DFT results

Within PBE+D3(BJ), the (11-20) facet of GeSi2C2Sn in P3m1 (film thickness 7.1 Å) (remark: doubtful: it includes the strain energy of another functional's geometry) is found to have a surface energy of 1.12 J/m2.

Within DFT (PBEsol), the (100) facet of monoclinic As2Te3 (film thickness 13.9 Å) (remark: doubtful: it includes the strain energy of another functional's geometry) is found to have a surface energy of 0.11 J/m2.